First-principles data

## Nb5C2 in C2/c, (001) surface
DFT (LDA) results
surface formation energy: 2.8 J/m²

## Pd5TlAs in P4/mmm, (100) surface
DFT (r2SCAN) results
surface formation energy: 1.3 J/m²